Simulation summary

- a-SiO2 slab with 4.1 surface OH per nm², tetrakis(dimethylamido)hafnium adsorbed on a full inhibitor layer of bis(dimethylamino)dimethylsilane (bound by SiMe2(NMe2)2 + H* → SiC4H12N* + C2H7N; 2.1 per nm²), 1.45 nm² supercell, gas pressure 10 Pa: transition-state theory on rev-vdW-DF2//r2SCAN+rVV10 (remark: not checked against measurements; one patch of a glass that a learned potential made; the slab has a lower form; with estimated vibrations) log10 of the equilibrium fractional coverage by the intact molecule, ignoring reactions (250 °C) -10.0